DFT results

We ran r²SCAN+SOC on Mg3Be3Se4Te2 (space group P3m1) and found that its reciprocal of the direction-averaged inverse hole effective mass is 0.448 m₀.
When Mg2HgZn2S5 (space group R3m) is calculated with GGA-PBEsol, the reciprocal of the direction-averaged inverse hole effective mass is 0.446 m₀, the shear modulus (VRH average) is 21.35 GPa, the E_VRH is 57.69 GPa, the C11 is 97.74 GPa and the C12 is 46.86 GPa.
When Mg3Hg2Te5 (space group R3m) is calculated with N12, the reciprocal of the direction-averaged inverse hole effective mass is 0.144 m₀.
We ran rVV10 on H2Pb2SOI2 (space group Cm) (remark: doubtful) and found that its reciprocal of the direction-averaged inverse hole effective mass is 1.134 m₀.
When Sn2SiGeSe6 (space group P21) is calculated with rVV10, the reciprocal of the direction-averaged inverse hole effective mass is 1.058 m₀, the shear modulus (VRH average) is 14.11 GPa, the E_VRH is 35.54 GPa, the highest Γ-point phonon frequency of the simulation cell is 405.2 cm-1, the excess enthalpy over a mechanical mixture of P21/c SnGeSe3 and P21/c SnSiSe3 is -0.014 meV atom⁻¹ and the Poisson's ratio (Voigt–Reuss–Hill average) is 0.259.
We ran GGA-PBEsol on CdZnGeO4 (space group Imma) (remark: doubtful: two programs disagree under PBEsol) and found that its reciprocal of the direction-averaged inverse hole effective mass is 1.470 m₀.
We ran PBEsol+D3 on KMgSbCl6 (space group P312) and found that its reciprocal of the direction-averaged inverse hole effective mass is 3.242 m₀.
We ran r²SCAN+D3(BJ)-ATM on Ca2CdSe3 (space group Immm) (remark: doubtful) and found that its reciprocal of the direction-averaged inverse hole effective mass is 0.500 m₀.